First-principles data

K3Hg (space group Cmcm); r²SCAN+rVV10; computed band gap 0.00 eV
hafnium tin sulfide (HfSnS<sub>4</sub>) (space group #10); r²SCAN+rVV10; computed band gap 0.31 eV
Nd<sub>3</sub>Si<sub>6</sub>N<sub>11</sub> (space group #113); r²SCAN (remark: 4f levels left out); computed band gap 2.25 eV
Tl4Y7UCl28 (space group P1); HSE; computed band gap 2.59 eV
r-boron monosulfide (space group #166); rev-vdW-DF2; computed band gap 1.97 eV; vs measured: optical gap = 3.1 eV (rhombohedral (r-BS), powder, absorption onset at 400 nm, p-type, UV-vis absorption)
Ta<sub>3</sub>SiTe<sub>6</sub> (space group #62); HSE; computed band gap 0.00 eV
Bi<sub>6</sub>CuZr<sub>6</sub>S<sub>19</sub>Cl<sub>5</sub> (space group #31); r²SCAN+rVV10; computed band gap 1.10 eV
LaBiO<sub>2</sub>Te (space group #107); HSE; computed band gap 1.45 eV
orthorhombic BeSiN2 (space group Pna21); GW (G₀W₀@r²SCAN); computed band gap 7.41 eV
SrCdB<sub>2</sub>O<sub>5</sub> (space group #14); HSE; computed band gap 4.80 eV
potassium tantalum oxide (K<sub>3</sub>TaO<sub>4</sub>) (space group #31); HSE; computed band gap 5.14 eV
kesterite Cu2ZnSnSe4 (space group I-4); HSE; computed band gap 0.78 eV; vs measured: band gap = 1.0 eV (kesterite, approximate value)
Nd<sub>28</sub>C<sub>2</sub>O<sub>41</sub> (space group #2); r²SCAN (remark: 4f levels left out); computed band gap 4.08 eV
Sr<sub>3</sub>Lu(BO<sub>3</sub>)<sub>3</sub> (space group #148); HSE; computed band gap 6.36 eV
CsKNaPO4 (space group P213); HSE; computed band gap 5.75 eV
PbTeO3 (space group C2/c); HSE; computed band gap 4.27 eV
indium aluminum oxide (InAlO<sub>3</sub>) (space group #12); G0W0 with spin-orbit coupling; computed band gap 5.20 eV
SrCaO2 (space group I-42d); r²SCAN; computed band gap 3.15 eV
Ti3TcRh2 (space group P4/mmm); r²SCAN; computed band gap 0.00 eV
Mg4CdS5 (space group C2/m); r²SCAN+rVV10; computed band gap 2.55 eV
Y2MnRh5B2 (space group P4/mbm); r²SCAN; computed band gap 0.00 eV
mercury aluminum sulfide (HgAl<sub>2</sub>S<sub>4</sub>) (space group #112); an optimally tuned hybrid with spin-orbit coupling; computed band gap 3.71 eV
barium protactinium nitride (BaPaN<sub>2</sub>) (space group #194); r²SCAN+rVV10; computed band gap 0.00 eV
Hf-Mn-Co compound Hf<sub>2</sub>MnCo<sub>3</sub> (space group #166); r²SCAN; computed band gap 0.00 eV
NaGdGe28Se6S24 (space group P-1); HSE; computed band gap 1.68 eV
Mg4TeSe3 (space group I-42m); HSE; computed band gap 3.30 eV
sodium vanadium tungsten selenide (Na<sub>5</sub>VWSe<sub>8</sub>) (space group #5); HSE; computed band gap 1.48 eV
lithium cadmium aluminum telluride (LiCd<sub>2</sub>AlTe<sub>4</sub>) (space group #31); HSE; computed band gap 2.48 eV
LiAlSi<sub>2</sub>As<sub>4</sub> (space group #112); HSE; computed band gap 1.09 eV
cesium copper niobium sulfide (CsCu<sub>2</sub>NbS<sub>4</sub>) (space group #17); HSE; computed band gap 2.84 eV
titanium vanadium oxide (TiVO<sub>3</sub>) (space group #161); HSE; computed band gap 1.34 eV
Cs2HgSnS4 (space group P21/c); HSE; computed band gap 3.07 eV